First-principles data

Li<sub>2</sub>GeF<sub>6</sub> (P321); r2SCAN; bulk modulus K 50 GPa
BiVSbO<sub>6</sub> (C2/c); HSE06; computed electronic band gap 2.22 eV
MoMnB₃ (Cmcm); r2SCAN; mean imaginary part of the interband dielectric function from 800 to 2500 nm 45
SrIn<sub>2</sub>Se<sub>2</sub>S<sub>2</sub> (Cccm); r2SCAN+rVV10; elastic stiffness constant C<sub>11</sub> 108 GPa; elastic stiffness constant C<sub>12</sub> 18.6 GPa; elastic stiffness constant C<sub>13</sub> 22.0 GPa; elastic stiffness constant C<sub>22</sub> 55.2 GPa; elastic stiffness constant C<sub>23</sub> 18.8 GPa; elastic stiffness constant C<sub>33</sub> 61.8 GPa